DFT results

| compound | space group | system | theory | remark | result |
|---|---|---|---|---|---|
| 4H-SiC | P6$_{3}$mc | $\mathrm{O_{i}}$-$\mathrm{P_{Si}}$ associate, 4H polytype, charge 0, spin 1/2, on the hexagonal site of Si, about Cs symmetry, nucleus: C with 4 Si at 1.88 to 1.90 Å, 3.52 Å from the atom with the most spin, mean of 2 alike | HSE06 | this charge is never the stable one | isotropic ¹³C hyperfine coupling constant 19.6 MHz; dipolar part of the ¹³C hyperfine interaction, (A∥ − A$_{iso}$)/2 0.28 MHz; Voronoi spin population of the atom 0.004 electrons; s-projected spin magnetization within the atom's PAW sphere 0.003 electrons |
| C | Fd$\bar{3}$m | point defect $\mathrm{O_{C}}$, charge -1, spin 1/2, about Cs symmetry, nucleus: C with 4 C at 1.49 to 1.55 Å, 1.49 Å from the atom with the most spin | HSE06 | - | isotropic ¹³C hyperfine coupling constant -20.2 MHz; dipolar part of the ¹³C hyperfine interaction, (A∥ − A$_{iso}$)/2 0.98 MHz; Voronoi spin population of the atom -0.005 electrons; s-projected spin magnetization within the atom's PAW sphere -0.003 electrons; p-orbital spin population in the atom's PAW sphere -0.014 electrons |